DFT results

| Crystal | Case | Method | Remark | log10 of the relative uptake rate on Co(0001) versus SiO2 at 150 °C | log10 of the relative uptake rate on Co(0001) versus SiO2 at 250 °C | log10 of the relative uptake rate on Co(0001) versus SiO2 at 350 °C |
|---|---|---|---|---|---|---|
| clean cobalt (0001) versus OH-terminated amorphous SiO2 (4.1 OH/nm²) | initial uptake of (cyclopentadienyl)tris(dimethylamido)hafnium with no inhibitor, p_precursor = 10 Pa | transition-state theory on r²SCAN+rVV10 (no better than guessing on published processes) | this method missed its lab check on sticking probabilities; first steps on ideal surfaces, not a film's selectivity; one patch of a glass that a learned potential made; the slab has a lower form; this approach missed its lab check on selectivity; uptake on Co(0001) may be too high | 0.0 | 0.0 | 0.0 |